Calculated properties

[DFT-r2SCAN] Ni at the Σ9 symmetric tilt boundary with GB plane (221) and tilt axis [1-10] in bcc Mo, optimal segregation site, A = 0.89 nm² per solute atom: solute-to-nearest-Mo distance for the Ni solute = 2.37 Å, Bader charge of the Ni solute = -0.72 e, nickel solute atomic volume from Voronoi analysis = 13.9 Å³